| Compound | Symmetry | Functional | Calculated band gap Eg [eV] |
|---|---|---|---|
| K3RbGe2As4 | Cm, #8 | HSE06 | 1.59 |